Simulation summary

Formula & Case & Theory & Remark & Result \\
\hline
In$_2$O$_3$ with an amorphous structure & In atom (bonded to 6 O; to 5 O without the defect; 2.98 Å from the defect) at interstitial H (charge -1; as a hydroxyl; nearest metals In at 2.3 Å, In at 2.6 Å, In at 2.7 Å, In at 2.9 Å and In at 3.0 Å) & HSE06 on r2SCAN geometries & such values missed their lab check, which had only other elements; a learned potential made the glass; metals trap two of the electrons, and in HSE06 such forms are almost never as stable as charge +1; includes a lasting rearrangement of the glass; the sign means little, as η is near 1 & quadrupole coupling C_Q of ¹¹⁵In -148 MHz \\
monoclinic gallium oxide & Ca$_{\mathrm{Ga}}$–Zn$_{\mathrm{Ga}}$ complex, charge -1, spin 1/2, on the Ga site with 4 O at a mean 1.84 Å and the Ga site with 6 O at a mean 2.00 Å, about C1 symmetry, nucleus: O with 1 Ga at 1.86 Å, 1 Zn at 1.97 Å and 1 Ca at 2.24 Å, with the most spin & HSE06 & - & isotropic ¹⁷O hyperfine coupling a -58.9 MHz; axial ¹⁷O hyperfine coupling b (A∥ = a + 2b) -123 MHz; quadrupole coupling eQVzz/h of ¹⁷O -12.8 MHz; field-gradient asymmetry η 0.43; net spin on the atom (in its Voronoi cell) 0.805 electrons; net s spin on the atom (in its PAW sphere) 0.013 electrons \\
single N atom inserted into amorphous W$_4$N & mean across supercells, quantum tunneling not included & RPBE + harmonic transition-state theory on rescaled r2SCAN geometries and vibrations & not checked against measurements; the glass itself settled at a site, which makes this unsure; the glass itself settled at a saddle, which makes this unsure; exchange with the host's own atoms wasn't searched, and may be easier; for H in metallic glasses such barriers are mostly above the measured ones; a learned potential made the glass; may be off by several orders of magnitude & log10 of the diffusivity in m²/s (25 °C) -39.9; log10 of the diffusivity in m²/s (100 °C) -33.2; log10 of the diffusivity in m²/s (400 °C) -21.3 \\
amorphous In-Ga-Zn-O (In:Ga:Zn = 1:3:2) & Zn atom (bonded to 4 O; 3.76 Å from the defect) at interstitial H (charge -1; as H on metal; nearest metals Zn at 1.8 Å, In at 2.0 Å, Zn at 2.0 Å, Ga at 3.1 Å and Zn at 3.6 Å) & HSE06 on r2SCAN geometries & such values missed their lab check; a learned potential made the glass; usually not the lowest form at this charge; includes a lasting rearrangement of the glass & quadrupole coupling C_Q of ⁶⁷Zn 14.5 MHz \\
hydroxylated α-Al$_2$O$_3$(0001) surface with 15.3 bridging OH groups per nm² & band of the antisymmetric Al-O stretch of O bonded to two Al and Hf (mixed with the skeletal bend at Hf bonded to Cl and three O; 3 modes per cell) at the reacting site after the step O-H* + (O)2HfCl2* → (O)3HfCl* + HCl (earlier: HfCl4 binds at O-H and loses Cl as HCl, then the grafted group loses Cl as HCl to another O-H), cell area 1.4 nm² & PBEsol & the product may have lower forms & mean length of the stretching bonds 1.830 Å \\
clean Pt(111) & C atom (in C5H16NSi2; bonded to 3 H and Si; one of 5 alike) of reacted SiMe3(NHSiMe3) (split into C5H16NSi2 (on Pt) and CH3 (on Pt)), areal coverage of 0.94 per square nanometer & r2SCAN on r2SCAN+rVV10 geometries & other products may be lower & Bader charge of C (ground state) -0.76 e; Bader charge of C (with the core hole, counting its charge) -1.37 e; adsorbate's gain of Bader electrons with the core hole (which overstates the charge transfer) 0.56; range of the initial-state C 1s shifts over the like atoms (highest less lowest) 0.25 eV \\
amorphous In-Ga-Zn oxide (In:Ga:Zn = 3:2:1) & H that isn't a hydroxyl's at an O vacancy holding one H (charge 0; with one electron trapped on metals) & HSE06 on r2SCAN geometries & not checked against measurements; a learned potential made the glass; such forms are almost never the stable ones; most sites may ionize in a larger cell; some sites have a separate and much higher structure than the next lower charge's & isotropic ¹H hyperfine coupling (mean over 14 sites) 65 MHz; isotropic ¹H hyperfine coupling (lowest of 14 sites) 4.0 MHz; isotropic ¹H hyperfine coupling (highest of 14 sites) 287 MHz; scatter (1σ) of the isotropic ¹H hyperfine coupling (over 14 sites) 74 MHz; isotropic ¹H hyperfine coupling (mean over the 5 sites where it's bonded to 1 Ga and 1 Zn) 20 MHz; isotropic ¹H hyperfine coupling (mean over the 3 sites where it's bonded to 1 In and 1 Ga) 56 MHz \\
gas-phase protolysis NbH3Cp2 + HI → NbH3CpI + CpH & - & ωB97X-D3(BJ) & - & Nb-C distance (reacting bond in the first reactant) 2.37 Å; Nb-C Mayer bond order (reacting bond in the first reactant) 2.02; Hirshfeld charge on the Nb in the first reactant 0.41 e; H-I distance (reacting bond in the second reactant) 1.61 Å; H-I Mayer bond order (reacting bond in the second reactant) 0.99 \\